First-principles data

TM predicts that In2Ga2BSb5 (space group R3m, #160) has a density of states within about 0.2 eV of the Fermi level of 0.076 states/eV per atom.
GGA-PBEsol gives Fr2Sb3 (space group Fmmm) a density of 5.538 g/cm³, a mean distance to the nearest neighbour of 3.278 Å, a lattice constant a of 10.05 Å, a lattice constant b of 11.45 Å, a lattice constant c of 16.91 Å and a mean distance from the Sb site to its 2 nearest neighbours of 2.779 Å.